Crystal & Space group & System & Functional & Remark & Isotropic part of the ⁸⁹Y hyperfine tensor [MHz] & Axial component b of the ⁸⁹Y hyperfine tensor (where A∥ = a + 2b) [MHz] \\
\hline
cubic Y$_{2}$O$_{3}$ & Ia$\bar{3}$ & H at an interstitial site, charge 0, spin 1/2, about C3 symmetry, nucleus: Y with 6 O at 2.25 to 2.33 Å, 4.43 Å from the atom with the most spin, mean of 3 alike & PBEsol on HSE06 geometries & this charge is never the stable one; the isotropic part lacks core polarization & -2.47 & -0.29 \\
beta-Si$_{3}$N$_{4}$ & - & Y-on-Si substitution, charge +1, spin 1, about Cs symmetry, nucleus: Y with 7 N at 2.20 to 2.91 Å, part of the defect, 4.05 Å from the atom with the most spin & r²SCAN on HSE06 geometries & the isotropic part lacks core polarization & 0.15 & -0.08 \\